Calculated properties

compound  space group  method  theoretical bandgap energy [eV]
tetragonal RbBiTi2O6  I4mm, no. 107  hybrid DFT (HSE06)  4.08
hexagonal BaAgAs  P6_3/mmc, no. 194  HSEsol  0.67